First-principles data

| Compound | Symmetry | System | Functional | Remark | Result |
|---|---|---|---|---|---|
| NaUO4 | R-3m | +2.4% biaxial strain in the (0001) plane | PBEsol | - | DOS within ~0.2 eV of E_F 0.430 states/eV per atom; energy difference ΔE with respect to the unstrained lattice 13.70 meV atom⁻¹; mean in-plane stress (negative in compression) 6.500 GPa |
| lutetium iridium iron boride LuIrFeB₂ | I4̄m2 | - | LDA | - | DOS within ~0.2 eV of E_F 0.668 states/eV per atom |
| Sc₄Sb₂GeP | P3̄m1 | - | r2SCAN | - | DOS within ~0.2 eV of E_F 0.350 states/eV per atom; modulus of rigidity (Hill average) 36.96 GPa; E_VRH 95.92 GPa; c11 104.0 GPa; c12 56.90 GPa; c13 66.15 GPa |
| La2Pd4Ga3Si | P-4m2 | - | PBEsol | doubtful | DOS within ~0.2 eV of E_F 0.580 states/eV per atom |
| hafnium iridium silicide Hf₂IrSi₂ | P4/mbm | shear strain of +4.5% between the [100] and [001] directions | rSCAN | - | DOS within ~0.2 eV of E_F 0.381 states/eV per atom |
| nickel molybdenum chloride NiMoCl₆ | R3̄ | - | vdW-DF2 | - | DOS within ~0.2 eV of E_F 0.497 states/eV per atom; largest local magnetic moment (spin contribution) 1.434 μB |
| Rh6Pt | C2/m | - | HSE06 | - | DOS within ~0.2 eV of E_F 0.894 states/eV per atom |
| Pd-Al compound Pd₈Al | I4/mmm | - | PBEsol | doubtful | DOS within ~0.2 eV of E_F 1.070 states/eV per atom |